gaseous ReO2(NH2), name: amidodioxorhenium by ωB97M-V without VV10//ωB97X-D3(BJ) -> dipole moment 5.01 D
gaseous Al(CH2SiMe3)3 (CH2SiMe3 has SMILES C[Si](C)(C)[CH2-]), from the crystal with space group P-1, 2 formula units per primitive cell, hypothetical packing copied from the In analogue by rev-vdW-DF2 -> dipole moment 0.23 D, average length of the Al–C bonds 1.962 angstrom
gaseous InMe2(dmp), dmp: 3-dimethylaminopropyl by PBE0-D3(BJ) -> dipole moment 3.26 D, HOMO energy level -6.17 eV, calculated HOMO-LUMO energy gap 5.82 eV, zero-point energy (ZPE) 626.5 kJ mol⁻¹, standard molar entropy at 298 K 488 J/(mol K), harmonic frequency of the mode with the highest IR intensity 3003 cm^-1
gaseous Ru(cyclo[C(C(CH3)2)CHCHC(CH3)CHCH])(chd), chd: 1,3-cyclohexadiene by ωB97X-D3(BJ) -> dipole moment 1.87 D
pair of neutral N and Sr atoms in vacuum, positive sign corresponds to δ+ on Sr, lowest electronic state obtained by scalar-relativistic r2SCAN -> μ at 1.6 Å separation 5.87 D, μ at 1.8 Å separation 7.87 D, μ at 2 Å separation 9.64 D
gaseous Hf(OSiH2OSiH2OSiH2Cl)CpCl2 by ωB97X-D3(BJ) -> dipole moment 2.91 D
gaseous NbOI3 by PBE0-D3(BJ) -> dipole moment 1.32 D, HOMO energy level -8.02 eV, calculated HOMO-LUMO energy gap 4.47 eV, zero-point energy (ZPE) 14.1 kJ mol⁻¹, standard molar entropy at 298 K 403 J/(mol K), harmonic frequency of the mode with the highest IR intensity 1048 cm^-1
gaseous Mo(MeCp)(NO), name: (methylcyclopentadienyl)(nitrosyl)molybdenum by ωB97M-V without VV10//ωB97X-D3(BJ) (remark: a ground state's spin is unsure) -> dipole moment 4.23 D
gaseous CoMe(CO), name: carbonyl(methyl)cobalt by ωB97M-V without VV10//ωB97X-D3(BJ) -> dipole moment 1.89 D
gaseous Si(CH3)(NH2)3 by ωB97X-D3(BJ) -> dipole moment 0.77 D
gaseous HfH(N(CH3)2)2Cp by ωB97X-D3(BJ) -> dipole moment 1.88 D
pair of neutral Rh and Hf atoms in vacuum, positive sign corresponds to δ+ on Hf, lowest electronic state obtained by scalar-relativistic r2SCAN -> μ at 0.8 Å separation 3.12 D, μ at 0.9 Å separation 2.24 D, μ at 1 Å separation 2.51 D, μ at 1.1 Å separation 2.34 D, μ at 1.2 Å separation 1.74 D, μ at 1.3 Å separation 0.66 D